DFT results

Compound, Space group, lab value, Functional, Remark, Theoretical band gap [eV]
orthorhombic Ni3 O4, "Cmmm, #65", -, HSE06, -, 2.4
Mg2ZnO3, Pnma, -, HSEsol, -, 4.5
triclinic Bi11 O36 Sb1 Sc12, "P1, #1", -, HSE06, -, 3.7
cubic Au3 Sb4 Tb3, "I4̄3d, #220", -, HSE06, 4f levels left out, 0.9
HgZnBe2Te4, I-4, -, r2SCAN, -, 1.7
tetragonal Bi1 Cu2 O4, "I4₁/a, #88", -, PBEsol, -, 0.0
orthorhombic Mo7 S13, "Pmma, #51", -, HSE06, -, 0.0
orthorhombic Be2 Mn1 P2, "Pnnm, #58", -, r2SCAN, -, 0.0
orthorhombic Be4 Si2 Ti3 W3, "Amm2, #38", -, r2SCAN, -, 0.0
CuInTe2, P212121, "CuInTe2 (chalcopyrite, I-42d): band gap = 0.95 eV (298 K)", HSE06, -, 1.1
hexagonal Ga1 N3 Na1 Ta1, "P6₃mc, #186", -, r2SCAN, -, 1.1
orthorhombic Ba1 Se2 Zn1, "Pnma, #62", -, HSE06, -, 2.5
hexagonal As2 C2 Zr3, "P6₃/mmc, #194", -, r2SCAN, -, 0.0
hexagonal N3 Na1 Th2, "P6₃/mmc, #194", -, HSE06, -, 2.5
Na2CdOsN4, I-42m, -, HSE06, -, 1.4
orthorhombic O4 Sr1 Te1, "Pbcn, #60", -, HSE06, -, 4.4